Calculated properties

Crystal; Case; Method; Remark; Al segregation energy with respect to the middle of the slab (negative values favor segregation) [eV per Al]
free-standing slab model of the anatase (I41/amd) TiO2 (101) surface containing 6 cation layers; 2×1 cell, bare, doped with 1 Al for Ti and 1 F for O per 39 Å² cell, dopants in the second cation layer; r²SCAN on r²SCAN+rVV10 geometries; the same calculation in r2SCAN+rVV10 missed its lab check; -0.047